Calculated properties

DFT-PBEsol predicts that In2GaAl3P6 (space group No. 157) has a low-frequency dielectric constant of 11.8. DFT-PBEsol predicts that Ca2SF2 (space group No. 164) has a low-frequency dielectric constant of 9.3. DFT-r2SCAN predicts that bismuth(III) phosphate (space group No. 63) (at a pressure of 6 GPa) has a low-frequency dielectric constant of 35.1. Measurements on unstrained KNbO3 (Amm2) find a static permittivity of 700 (293 K, approximate value). r²SCAN+D3(BJ)-ATM predicts that rhombohedral perovskite potassium niobium oxide (applied [11-20]–[1-100] shear of +1.5%) has a low-frequency dielectric constant of 38.5. DFT-PBEsol gives tetragonal yttrium orthoniobate (space group No. 88) (uniaxial ε_[001] = +1.5%, ε_⊥ = 0) a low-frequency dielectric constant of 20.1. r²SCAN+D4 predicts that BaSrMgP2 (space group Cm) has a low-frequency dielectric constant of 14.9. DFT-r2SCAN predicts that Cs3GaF6 (space group No. 2) has a low-frequency dielectric constant of 7.8. DFT-r2SCAN gives MgZn2In2O6 (space group R3m) (-2% biaxial strain in the (11-20) plane) a low-frequency dielectric constant of 12.0. DFT-r2SCAN gives strontium metaborate (space group No. 66) (keeping the CaB2O4 lattice) a low-frequency dielectric constant of 6.7. DFT-PBEsol predicts that AgSbO2 (space group No. 62) (remark: doubtful) has a low-frequency dielectric constant of 25.7. DFT-r2SCAN gives BaSrAg2Te2F2 (space group No. 99) a low-frequency dielectric constant of 13.4. DFT-r2SCAN gives HfSi5C6 (space group No. 146) a low-frequency dielectric constant of 13.1. Experiment gives BiNbO4 (Pnna) a static permittivity of 41.5 (ceramic, microwave, with 0.4 wt% B2O3 sintering aid, sintered 960 C). DFT-PBEsol predicts that bismuth orthoniobate (space group No. 141) has a low-frequency dielectric constant of 88.0. DFT-PBEsol gives MgZn4S3Te2 (space group No. 44) (+1% strain applied along the [100] axis) (remark: doubtful) a low-frequency dielectric constant of 10.0. DFT-r2SCAN predicts that cuprous aluminum tetrabromide (space group No. 82) has a low-frequency dielectric constant of 4.7. DFT-PBEsol predicts that Na3H2F (space group No. 164) has a low-frequency dielectric constant of 7.8.